Calculated properties

substitutional carbon (C_O) with additional hydrogen near the a-HfO$_{2}$/a-InGaZn$_{4}$O$_{7}$ heterointerface, 0.2 Å deep in a-HfO$_{2}$, measured from interface 1 / HSE06 hybrid DFT (remark: one site in one model; the passivant doesn't stay bonded at the defect) / net spin moment (charge state +4): 1 μB / largest Hirshfeld spin of one atom, on C (charge state +4): 0.44 μB
a C dangling bond (backed by three Si, a C adatom over a second-layer C) with added NH2 near the interface of SiO2 on the polar faces of 4H-SiC, 0.4 Å into the amorphous SiO2 from interface 1, the Si face, (0001), of 4H-SiC against SiO2 / HSE06 hybrid DFT (remark: one site in one model; a lower structure may be missing; the passivant also bonds to other atoms; the defect moves or rebonds away from this site; its depth differs with its charge; this method missed its lab check) / transition level above valence band of 4H-SiC (+1/0): 1.75 eV
fluorinated monoclinic HfO2(-111), with 18.3 F per nm², surface Hf atom (bonded to 5 F and O, and to N of the adsorbate; 0.7 Å below the adsorbate-free surface's top heavy atom) beside intact adsorbed ZrCp(NMe2)3, coverage 0.76 per nm² / r2SCAN on r2SCAN+rVV10 geometries (remark: the surface is metastable, as it has a lower form; partly dissociated, with a bond stretched by over 18%; a bond of the surface opens; less sure, as electrons probably drifted into a level that the hole pulls down) / Bader charge of Hf (with the core hole, counting its charge): 2.81 e
diamond cubic silicon, complex of carbon at a substitutional site and a cobalt interstitial, lowest formation energy configuration for each q / DD-r2SCAN (remark: the pair may not be bound) / relaxation volume (charge +1, Fermi level at the valence band top): -19.8 Å³ / relaxation volume (charge +1, Fermi level at the conduction band bottom): -22.5 Å³ / slope of the formation energy with tensile biaxial strain in the (001) plane (charge +1, Fermi level at the valence band top, minimum over orientations): 149 meV/% / slope of the formation energy with tensile biaxial strain in the (001) plane (charge +1, Fermi level at the valence band top, maximum over orientations): 166 meV/% / slope of the formation energy with tensile strain under uniaxial stress along [110] (charge +1, Fermi level at the valence band top, minimum over orientations): 70 meV/% / slope of the formation energy with tensile strain under uniaxial stress along [110] (charge +1, Fermi level at the valence band top, maximum over orientations): 78 meV/%
polar orthorhombic (Pca21) Hf$_{0.5}$Zr$_{0.5}$O$_{2}$ with Al on 9.38% of the cation sites and V on 9.38% of the cation sites, mechanically free, single Hf$_{13}$Zr$_{13}$Al$_{3}$V$_{3}$O$_{64}$ SQS, monodomain, long axis as 1, polarization as 3, sign of P taken from the fluorite reference / r2SCAN+rVV10 (remark: not checked against measurements) / piezoelectric constant d31: -25.1 pm/V / piezoelectric constant d32: -4.9 pm/V / piezoelectric constant d15: -52.4 pm/V / piezoelectric constant d24: 12.5 pm/V
Ta$_{4}$N$_{5}$ [I4/m], substitutional germanium impurity at the nitrogen site, energetically preferred site among the inequivalent ones / RPBE on r2SCAN geometries (remark: not checked against measurements) / solution energy (against bulk Ge and N2): 4.90 eV
2H-molybdenum diselenide, chromium interstitial / r2SCAN+rVV10 with HSE06 band edges (remark: a lower state may be missing; a further charge may be stable) / lowest stable charge: 0.00 e
In-Ga-Zn oxide (amorphous, 1:1:4 metal atomic ratio), Ga atom (bonded to 4 O; 3.47 Å from the defect) at an O vacancy (charge 0; the missing O was bonded to 4 Zn; nearest metals Zn at 1.6 Å, Zn at 1.7 Å, Zn at 1.8 Å, Zn at 1.8 Å and Ga at 3.5 Å) / r2SCAN meta-GGA (remark: not checked against measurements; a learned potential made the glass; with the core hole its sign may differ) / initial-state Ga 1s binding-energy shift (relative to its element's mean in the defect-free film): 0.24 eV / initial-state Ga 1s binding-energy shift (relative to the same atom without the defect): 0.00 eV
platinum at the Σ5 (310)[001] symmetric tilt grain boundary in fcc rhodium, 0.91 nm² per solute atom / RPBE (remark: the same calculation in r2SCAN missed its lab check) / segregation energy from a substitutional site in bulk Rh (negative if bound) (most stable site): -0.17 eV
hexagonal La2O3 [P-3m1], Ni on La's site, net spin 5 μB at charge +2 and 4 μB at charge +1 / HSE06 + one-dimensional multiphonon theory (remark: the same atoms are lower as another defect; the spin is unsure; the carrier changes its orbital on the way; one vibration describes it poorly; the host also self-traps holes; from an extrapolated curve; such values missed their lab check badly, and real capture can be far faster) / direct multiphonon capture cross-section at 300 K (hole capture at charge +1): 6.2e-17 cm² / direct multiphonon capture cross-section at 150 K (hole capture at charge +1): 1.1e-17 cm² / direct multiphonon capture cross-section at 450 K (hole capture at charge +1): 1.3e-16 cm² / direct multiphonon capture coefficient at 300 K (hole capture at charge +1): 4.8e-10 cm³/s / activation energy of the capture cross-section near 300 K (hole capture at charge +1): 0.05 eV
wurtzite zinc oxide [P6$_{3}$mc], complex of a substitutional nitrogen impurity at the oxygen site and a substitutional sulfur impurity at the oxygen site, charge -1, C1 symmetry, local vibrational mode: the 3rd highest of 4 / r2SCAN meta-GGA (remark: its lab check passed, but had no case like this) / harmonic wavenumber: 634 cm-1 / harmonic wavenumber (¹⁵N in place of ¹⁴N at the defect's N): 617 cm-1
bare (0001)-oriented β-Si$_{3}$N$_{4}$ surface, C atom (in C12H9Co2O6; bonded to 3 H and C; one of 3 alike) of reacted dicobalt hexacarbonyl tert-butylacetylene (split into C12H9Co2O6 (on N and Si) and H (on N)), areal coverage of 0.67 per square nanometer / HSE06 ΔSCF on r2SCAN+rVV10 geometries (remark: its lab check passed, but had no case like this; the surface is metastable, as it has a lower form; other products may be lower) / core-level C 1s binding energy (from the vacuum level of the adsorbate-free surface, calibrated to one measured line): 289.86 eV
a-La$_{2}$Hf$_{2}$O$_{7}$, reaction La-O + NH3 → La-NH2 + H-O of one molecule with one La-O bond, one representative bond of length 2.57 Å between the attacked La (bound to 6 O) and the departing O (bound to 4 La, at 97°, 98° and 146° to the bond) / r2SCAN on r2SCAN+rVV10 geometries (remark: barely checked against measurements; a learned potential made the glass; other bonds change too; probably about 0.2 eV too low, to judge by coupled cluster on molecules; the search is unsure in glasses with a metal; the attacked bond doesn't fully break; a higher saddle may lie on the way) / transition-state energy (relative to the free gas and the empty glass): 2.01 eV
4H-silicon carbide, complex of a substitutional nitrogen impurity at the carbon site and a substitutional nitrogen impurity at the carbon site, lowest formation energy configuration for each q / HSE06 hybrid DFT (remark: the pair may not be bound; not checked against measurements) / change in formation energy at a hydrostatic volume change of -1.5% (charge +2, Fermi level at the valence band top): -115 meV / change in formation energy at a hydrostatic volume change of +1.5% (charge +2, Fermi level at the valence band top): 112 meV / change in formation energy at -2% biaxial strain in the (001) plane (charge +2, Fermi level at the valence band top): -103 meV / change in formation energy at +2% biaxial strain in the (001) plane (charge +2, Fermi level at the valence band top): 416 meV / change in formation energy at -1% strain under uniaxial stress along [100] in the most favourable orientation (charge +2, Fermi level at the valence band top): 82 meV / change in formation energy at +1% strain under uniaxial stress along [100] in the most favourable orientation (charge +2, Fermi level at the valence band top): 116 meV
O vacancy with 2 N in place of 2 O beside it near the interface of orthorhombic Hf0.5Zr0.5O2(100) on amorphous SiO2, 0.3 Å deep in the o-phase Hf$_{0.5}$Zr$_{0.5}$O$_{2}$, relative to interface 1 / HSE06 hybrid DFT (remark: one site in one model; the defect moves or rebonds away from this site) / net spin moment (charge state +1): 1 μB / largest Hirshfeld spin of one atom, on N (charge state +1): 0.71 μB
TS2 for In–O bond cleavage of In(OH)$_{2}$(H$_{2}$O)–OSi(OH)$_{3}$ by HCl in water, a cluster model of indium silicate, 3 further explicit waters, etchant at 1 mol/L, its parts already together, a path on which the metal first binds the new group; at this point: 2 H transfers / B3LYP-D4/C-PCM / In-O distance (bond to the leaving group): 2.278 Å / magnitude of the imaginary frequency: 634 cm-1
amorphous Ga-Zn-O with Ga:Zn = 5:1, O atom (neighbours Ga at 1.81 Å (which has 3 O), Ga at 1.88 Å (4 O), Ga at 1.97 Å (5 O); 1.96 Å from the defect) at an O vacancy with one H 2.3 Å away (charge 0; as H on metal; the missing O was bonded to 3 Ga; the metals nearest to the vacant site are Ga at 1.6 Å, Ga at 1.7 Å, Ga at 1.9 Å, Zn at 3.2 Å and Ga at 3.3 Å) / LAK on r2SCAN geometries (remark: a learned potential made the glass; this form is never the stable one in HSE06) / net s spin on the atom (in its PAW sphere): 0.005 electrons / net p spin on the atom (in its PAW sphere): 0.082 electrons
reaction Al(CH3)2(Cp)* → Al(CH3)2* + (Cp)* on Al/Cu-terminated η2-CuAl(001) (axes b < c < a) / r2SCAN+rVV10//rev-vdW-DF2 (remark: this method puts whole depositions too far uphill) / reaction energy (each species adsorbed separately): -0.18 eV
gaseous IrCp(C2Me2)(CO), name: (2-butyne)(carbonyl)(cyclopentadienyl)iridium / binary-encounter-Bethe (BEB) theory on G0W0 levels//ωB97X-D3(BJ) (remark: not checked against measurements) / total electron-impact ionization cross section at 50 eV: 32.2 Å² / total electron-impact ionization cross section at 70 eV: 33.8 Å² / total electron-impact ionization cross section at 100 eV: 32.7 Å² / total electron-impact ionization cross section at 200 eV: 25.9 Å² / total electron-impact ionization cross section at 500 eV: 15.2 Å² / total electron-impact ionization cross section at 1000 eV: 9.22 Å²
BH$_{3}$(ads) → BH$_{2}$(ads) + H(ads) on acetylacetonate-covered Ir(111) (3.1 ligands/nm²), 1.61 nm² cell, acac: acetylacetonate / harmonic transition-state theory on rev-vdW-DF2 (remark: this method missed its lab check on clean surfaces' barriers; the layer has a lower arrangement that the search missed; the search may have missed a lower arrangement of the layer; any barrier to entering the layer is left out; no saddle was found on the path; further bonds break past the saddle) / log10 of the reaction probability per collision from the gas (300 °C, if the layer doesn't block it): 0.0
reaction Ni(iPr-amd)2(g) + 4 SiH2Cl2(g) → NiSi2(s) + 2 SiCl2(g) + 6 C2H4(g) + 4 HCN(g) + 5 H2(g) + 4 HCl(g), iPr-amd: N,N'-diisopropylacetamidinate / ωB97M-V with measured sublimation enthalpies and rev-vdW-DF2's formation energy of the solid (remark: this method missed its lab check) / reaction enthalpy at 298 K: 14.89 eV
the aqueous cleavage of the Si-Si bond of SiH(OH)-SiH2 in the ring SiH(OH)(SiH2)5 (a cluster model of amorphous silicon) by HF, 3 further explicit waters, etchant at 1 mol/L, associative path / PBE0-D3(BJ)/SMD//B3LYP-D4 (remark: this method missed its lab check) / Gibbs energy barrier at 25 °C (largest rise from the reactants or any minimum reached first): 83.7 kJ/mol / log10 of the Eyring rate per bond in s⁻¹ (25 °C, 1 mol/L of etchant): -1.9
TiSi2 [Cmcm], interstitial Ga / optB86b-vdW on r2SCAN geometries (remark: not checked against measurements; it pushes an atom of Si off its site) / solution energy (against bulk Ga): 4.24 eV
c-boron nitride, complex of a substitutional beryllium impurity at the boron site and a substitutional silicon impurity at the boron site, charge 0, Cs symmetry, atom: the defect's Be, with 4 N as neighbours / RPBE at r2SCAN's lattice / single-atom (Einstein) wavenumber (stiffest axis, with all other atoms held): 885 cm-1
the transition state of the gas-phase protolysis MnCp2 + HCl → MnCpCl + CpH, sextet path / ωB97X-D3(BJ) / Mn-C distance (breaking bond): 2.31 Å / Mn-C Mayer bond order (breaking bond): 1.10 / H-Cl distance (breaking bond): 1.33 Å / H-Cl Mayer bond order (breaking bond): 0.81 / Mn-Cl distance (forming bond): 2.69 Å / Mn-Cl Mayer bond order (forming bond): 0.31
reaction Ni(acac)* → Ni(CH3C(O)CHC(CH2)O)* + H* on Al-terminated NiAl(100), acac: acetylacetonate / harmonic transition-state theory on rev-vdW-DF2 (remark: this method missed its lab check on barriers) / log10 of the forward rate constant in s⁻¹ (200 °C): 5.7 / log10 of the forward rate constant in s⁻¹ (300 °C): 6.8 / log10 of the forward rate constant in s⁻¹ (400 °C): 7.6 / log10 of the backward rate constant in s⁻¹ (300 °C, per site at unit coverages): -1.3
two-layer ZrSSe-on-GaSe stack in AbbA CbA order, S-Zr-Se from the bottom within ZrSSe, site order bottom to top, uppercase = anion, coherently strained layers / optB86b-vdW (remark: not checked against measurements) / electrostatic potential step (vacuum above minus below): -91.3 mV / interlayer shear mode of rigid layers: 16.1 cm-1 / interlayer breathing mode of rigid layers: 30.3 cm-1
N diffusion toward the bulk at the Al-terminated RuAl(100) surface, 5.6 N/nm² adlayer (4/cell), weakest-bound atom, subsurface ≤ 2.15 Å deep → 2.15–4.3 Å deep, most stable site of each range, rest on the surface / RPBE on rescaled rev-vdW-DF2 geometries (remark: not checked against measurements; metastable, as a structure with another adatom moved lies lower; a lower minimum on the outer side makes the barrier from there higher; not the effective barrier, as the route passes a lower minimum that would trap the atom) / energy of the saddle point relative to the starting site (without zero-point energy): 1.34 eV
Mn diffusion along the Σ11 (332)[1-10] symmetric tilt grain boundary in fcc Cu / r2SCAN meta-GGA (remark: this method missed its lab check) / segregation energy from its most stable site in bulk Cu (negative if bound): -0.25 eV
InAlP$_{2}$ in the P-4m2 structure with 12.5% Cd occupancy of the In sublattice (1.4×10²¹ cm⁻³), ordered alloy, periodically repeated neutral dopants, lattice constants fixed at the undoped r2SCAN values, no SOC / TASK on r2SCAN geometries (remark: not checked against measurements) / dopant scattering potential for holes (rms matrix element times cell volume, between states 0.78 Å⁻¹ apart and 0.21 eV from the band edge): 84 eV Å³
zirconium disilicide [Cmcm], V_Si–O complex, energetically most favorable Si site, O adjacent to 1 Si and 2 Zr / r2SCAN meta-GGA (remark: rough, from a coarse k-mesh) / relaxation volume: 0.0 Å³
hexagonal gallium nitride, complex of a substitutional fluorine impurity at the nitrogen site and a substitutional sulfur impurity at the nitrogen site, spin-polarized, total moment 1 μB at charge state +2 and 0 μB at charge state +1 / HISS (remark: one charge is never the lowest (negative U); the pair isn't bound at some charges; such barriers missed their lab check, and real ones can be far lower) / Marcus capture barrier (electron capture at charge +2): 0.16 eV / classical capture barrier from the configuration-coordinate curves (hole capture at charge +1): 0.21 eV / Marcus capture barrier (hole capture at charge +1): 0.12 eV